DFT results

tetragonal VReBr6 (#84) by r2SCAN+U+rVV10 => current spin polarization P (maximized over direction) 0.0 %, maximum altermagnetic splitting ΔE_max 0.00 eV, average altermagnetic (AM) splitting of opposite-spin bands 0.000 eV, energy of the lowest non-altermagnetic order relative to the lowest altermagnetic order -0.6 meV per magnetic atom
TiTcO4 (P21/c) by r2SCAN+U => current spin polarization P (maximized over direction) 0.0 %, maximum altermagnetic splitting ΔE_max 0.00 eV, average altermagnetic (AM) splitting of opposite-spin bands 0.000 eV, energy of the lowest non-altermagnetic order relative to the lowest altermagnetic order -9.9 meV per magnetic atom